## h-BN (P63/mmc), vacancy of B next to interstitial H, at the measured lattice, charge 0, spin 1, about C2v symmetry, nucleus: B with 3 N at 1.40 to 1.45 Å, 1.4 Å from the atom with the most spin, mean of 2 alike, the higher in isotropic coupling's size of 2 such
DD-PBE0 on HSE06 geometries results
isotropic ¹¹B hyperfine coupling constant: -7.21 MHz
dipolar hyperfine coupling T of ¹¹B (A∥ = a<sub>iso</sub> + 2T): 3.46 MHz
¹¹B nuclear quadrupole coupling eQV_zz/h: 3.49 MHz
spin-up minus spin-down electron count in the atom's Voronoi cell: 0.006 electrons

## diamond cubic Si (Fd-3m), B on Si's site next to interstitial Fe, charge 0, spin 3/2, about C3v symmetry, nucleus: B with 4 Si at 2.07 to 2.13 Å and 1 Fe at 2.26 Å, part of the defect, 2.26 Å from the atom with the most spin
PBEsol on HSE06 geometries results
isotropic ¹¹B hyperfine coupling constant: -2.23 MHz
dipolar hyperfine coupling T of ¹¹B (A∥ = a<sub>iso</sub> + 2T): 0.79 MHz
¹¹B nuclear quadrupole coupling eQV_zz/h: -0.31 MHz
spin-up minus spin-down electron count in the atom's Voronoi cell: 0.068 electrons